DFT-r2SCAN predicts that a Mn2GaCr3Se8(11-20) slab [R-3m] (outermost layer a half-occupied layer of Se, subsurface a half-occupied layer of Cr, a half-occupied layer of Se and Mn2GaCrSe4, from the bulk band edges) has an electron affinity of 5.3 eV.
DFT-HSE06 gives a beta-tin tetraborate(100) slab (outermost layer SnO, subsurface B, from the bulk band edges) an electron affinity of 0.8 eV.
DFT-r2SCAN gives the (111) surface of TiSn2O4 [P42/mbc] (ending in O over O (out of SnO), Sn (out of SnO) and Sn, from the bulk band edges) an electron affinity of 3.8 eV.
DFT-HSE06 predicts that the (211) surface of CaFe3Ti4O12 [Im-3] (ending in O over O and Fe2Ti2O2, from the bulk band edges) has an electron affinity of 3.1 eV.
DFT-r2SCAN predicts that a BaHfN2(101) slab [P4/nmm] (outermost layer Ba, subsurface N, from the bulk band edges) has an electron affinity of 1.0 eV.
DFT-HSE06 gives the (10-2) surface of Ag2F5 [P-1] (ending in F over F and F, from the bulk band edges) an electron affinity of 7.5 eV.
DFT-HSE06 predicts that a Zn2SnGeAs4(110) slab [I-4] (outermost layer As, subsurface ZnGe, from the bulk band edges) has an electron affinity of 4.4 eV.
DFT-HSE06 gives the (10-10) surface of MgHgS2 [P3m1] (ending in half a plane of MgS over HgS, from the bulk band edges) an electron affinity of 4.5 eV.
DFT-r2SCAN predicts that the (011) surface of LiLa2SbO6 [P21/c] (ending in half a plane of Li over O, from the bulk band edges) has an electron affinity of 0.5 eV.
DFT-HSE06 predicts that the (100) surface of Ag2CdSiSe2S2 [C2] (ending in half a plane of Ag over Se, from the bulk band edges) has an electron affinity of 3.8 eV.
DFT-HSE06 predicts that the (10-10) surface of AgC2N3 [P3121] (ending in N over C, half a plane of C2N2, N, Ag and N, from the bulk band edges) has an electron affinity of 3.0 eV.
DFT-r2SCAN predicts that a CaFeOSe(013) slab [Pnma] (outermost layer O, subsurface Fe, from the bulk band edges) has an electron affinity of 2.7 eV.